First-principles data

## Ti segregated at the Σ3 (112)[1-10] symmetric tilt grain boundary in fcc Cu, one solute atom per 0.63 nm²
RPBE results
remark: the same calculation in r2SCAN missed its lab check
energy change on moving the solute from a substitutional site in bulk Cu to the most stable segregation site: -0.16 eV